DFT results

Within rVV10, Se_S (site 2 of 8) in TiMo₂VS₈ [P3m1, no. 156] (1 in 24) is found to have a substitutional energy of 0.6 eV.
S_Se (6-fold site) in rhombohedral Bi₂Se₃ [R3̄m, no. 166] (1 in 21) was studied in DFT (LDA) (remark: doubtful: it includes the strain energy of another functional's geometry), where its substitutional energy equals -0.2 eV.
In_Hf in ordered Hf₀.₅Ti₀.₅Te₂ [Imma, no. 74] (1 in 4) was studied in hybrid DFT (HSE06), where its substitutional energy equals 2.5 eV.
Within DFT (PBEsol), Au_Pt (next to 5 Al and 7 Pt) in Pt₅Al₃ [Pbam, no. 55] (1 in 20) is found to have a substitutional energy of 1.0 eV.
Within DFT (r2SCAN), Cu_Zn in Nb₆WZn [I4/mmm, no. 139] (1 in 4) is found to have a substitutional energy of 0.3 eV.
Fe_Nb in bcc Nb (1 in 32) was studied in DFT (r2SCAN), where its substitutional energy equals 0.6 eV.
Within hybrid DFT (HSE06), Zr_Ti (8-fold site) in Ti₅NiSb₃ [P6₃/mcm, no. 193] (1 in 20) is found to have a substitutional energy of 0.0 eV.
In_Ge in YGeS [I4/mmm, no. 139] (1 in 10) was studied in hybrid DFT (HSE06) (remark: doubtful: it includes the strain energy of another functional's geometry), where its substitutional energy equals 0.2 eV.
Within r2SCAN+rVV10+SOC, P_Se (6-fold site) in Y₄Se₃O₂ [C2/m, no. 12] (1 in 9) (remark: doubtful: it includes the strain energy of another functional's geometry) is found to have a substitutional energy of -0.2 eV.
Ir_Pb (site 1 of 2) in Pb₃O₄ [Pbam, no. 55] (1 in 12) was studied in DFT (PBEsol), where its substitutional energy equals 0.3 eV.
Sb_Se (site 2 of 2) in NbSe₂ [P6₃/mmc, no. 194] (1 in 32) was studied in rev-vdW-DF2 (remark: doubtful: it includes the strain energy of another functional's geometry), where its substitutional energy equals 1.9 eV.
Ga_Mo in Cr3Si-type Mo₃Si (1 in 24) was studied in r2SCAN-L (remark: doubtful: it includes the strain energy of another functional's geometry), where its substitutional energy equals 1.7 eV.
Cl_Se in kesterite-type Ag₂ZnGeSe₄ (1 in 16) was studied in hybrid DFT (HSE06), where its substitutional energy equals 0.3 eV.
Bi_In (site 1 of 6) in AgIn₆Au₅Sn₃ [P1, no. 1] (1 in 12) was studied in PET-OMat-S (machine-learned potential), where its substitutional energy equals 0.4 eV.
Within r2SCAN+rVV10, Co_Ni (site 3 of 3) in WNi₇ [P6̄m2, no. 187] (1 in 21) (remark: doubtful: a missing or small moment may come from starting with too little spin, or none) is found to have a substitutional energy of 0.4 eV.
Zn_Mg (site 5 of 5) in Mg₁₅Co [P6̄m2, no. 187] (1 in 45) was studied in MACE-MPA-0 (machine-learned potential), where its substitutional energy equals -0.1 eV.